Computed values

Formula, Symmetry, Case, Functional, Remark, Seebeck coefficient at 900 K (doping 1e+18 per cm³) [μV/K], Seebeck coefficient at 900 K (doping 1e+19 per cm³) [μV/K], Seebeck coefficient at 900 K (doping 1e+20 per cm³) [μV/K], Seebeck coefficient at 900 K (doping 1e+21 per cm³) [μV/K]
triclinic InSe3, "P1, #1", mobile electrons, r²SCAN + spin-orbit coupling, "The undoped crystal's own electrons and holes change the coefficient by 10 μV/K or more up to 10¹⁸ per cm³ at 900 K, and the second set's often at heavier doping and lower temperature too. Those values hang on the gap, and on giving electrons and holes the same relaxation time. r2SCAN usually makes a gap too narrow. HSE06 gives these bands a gap of 1.37 eV", -488, -390, -208, -63